Calculated properties

We ran r2SCAN on AgNiPd2O6 (Cmmm) and found that its magnetic moment per atom is 0.00 μ_B/atom.